Computed values

formula; symmetry; theory; result
V2CrNi; P4/mmm, No. 123; DFT-r2SCAN; "average volume of vanadium atoms by Bader partitioning 10.8 Å³; average volume of chromium atoms by Bader partitioning 13.3 Å³; average volume of nickel atoms by Bader partitioning 14.9 Å³"
C3H7N3O4S; P2_1/c, No. 14; r2SCAN+rVV10; "average volume of carbon atoms by Bader partitioning 6.8 Å³; average volume of hydrogen atoms by Bader partitioning 4.7 Å³; average volume of oxygen atoms by Bader partitioning 16.2 Å³; average volume of nitrogen atoms by Bader partitioning 13.1 Å³; average volume of sulfur atoms by Bader partitioning 4.0 Å³"
TlHg2UCl6; Fm-3m, No. 225; r2SCAN+U; "average volume of thallium atoms by Bader partitioning 33.5 Å³; average volume of mercury atoms by Bader partitioning 50.6 Å³; average volume of uranium atoms by Bader partitioning 17.3 Å³; average volume of chlorine atoms by Bader partitioning 34.9 Å³"
C12H19NO4; P21; r2SCAN+rVV10; "average volume of carbon atoms by Bader partitioning 9.3 Å³; average volume of hydrogen atoms by Bader partitioning 5.4 Å³; average volume of oxygen atoms by Bader partitioning 16.1 Å³; average volume of nitrogen atoms by Bader partitioning 10.4 Å³"